Calculated properties

formula & space group & case & functional & remark & result \\
\hline
monoclinic Ti₈C₄O₃ & C2/m & Cᵢ⁰, calculated in a cell of 30 atoms & PBEsol & - & density of states within about 0.4 eV of the Fermi level 0.362 states/eV per atom \\
Fe4Cu3CdO12 & Im-3 & neutral O vacancy, 40-atom cell & r2SCAN+rVV10 & - & density of states within about 0.4 eV of the Fermi level 0.196 states/eV per atom; spin polarisation near the Fermi level 6.67 %; net spin moment of the cell 27.98 μB; largest spin moment on one atom 3.659 μB \\
Ba2TiSe4 & I4/mmm & (100) surface, 4.9 Å film & optB88-vdW & doubtful: it includes the strain energy of another functional's geometry & surface energy 0.43 J/m² \\
rhombohedral KTlCl₂ & R3m & - & SevenNet-l3i5 (machine-learned potential) & - & shear modulus (Hill average) 5.94 GPa; Young's modulus (Hill average) 15.98 GPa; elastic constant C11 23.04 GPa; elastic constant C12 13.26 GPa; elastic constant C13 12.76 GPa; elastic constant C33 32.45 GPa \\